First-principles data

Crystal	Space group	Functional	Shear modulus [GPa]	Elastic modulus (E) [GPa]	measured
calcium beryllium nitride CaBe2N2	I4/mcm, no. 140	GGA-PBEsol	67	168	-
D019 Ni3In	-	GGA-PBEsol	63	169	-
Ho-Pt-Al compound HoPtAl2	Cmcm, no. 63	r²SCAN	63	158	-
wurtzite cadmium sulfide	P63mc, no. 186	r²SCAN+rVV10	16	44	shear modulus 15 GPa, Young's modulus 42 GPa (hexagonal, polycrystal, 293 K)
nickel zinc silicide Ni5ZnSi2	Cmmm, no. 65	r²SCAN	84	222	-
Nb-Au-In compound Nb6AuIn	Pm-3, no. 200	r²SCAN	48	131	-
Hf3SiC2	P63/mmc, no. 194	r²SCAN	137	332	-
ordered In0.5Ga0.5N	Pna21, no. 33	r²SCAN+rVV10	79	206	-
Lu-Ir-Ga compound LuIr3Ga2	P6/mmm, no. 191	GGA-PBEsol	96	248	-
Ru3ZnGaAl	P4mm	r²SCAN	101	262	-
tantalum chromium germanide Ta2Cr3Ge	Cmcm, no. 63	r²SCAN	129	329	-
SrCdPF	P4/nmm	r²SCAN+rVV10	33	84	-
Ti-Ni-Pt-Al compound TiNi4PtAl2	I4/mmm, no. 139	r²SCAN	83	219	-
perovskite calcium hafnate	-	r²SCAN	101	253	-
Cu2Mg11S12	R-3m	r²SCAN	55	134	-
Ti2Ta5V2Ge3C6	P-6m2, no. 187	r²SCAN	124	313	-
sodium copper sulfide NaCuS	P63/mmc, no. 194	r²SCAN	29	73	-
Ta-Os-Al compound TaOs4Al3	Pmma, no. 51	r²SCAN	139	355	-
zinc manganese oxide ZnMnO2	Pna21, no. 33	r²SCAN	30	84	-
Ta-W-Zn compound Ta2WZn	Fm-3m, no. 225	r²SCAN	70	188	-
Nb-Be compound Nb2Be	I4/mcm, no. 140	r²SCAN	91	232	-
ScTi14Re5OsB18	Amm2, no. 38	GGA-PBEsol	183	443	-
BaLaFe2O5	P4/mmm	r²SCAN	73	187	-
TiO2 (titanium dioxide)	I4/mmm, no. 139	r²SCAN	62	167	TiO2 (rutile, P42/mnm): shear modulus 111.5 GPa (polycrystal, 298 K); TiO2 (tetragonal): Young's modulus 280 GPa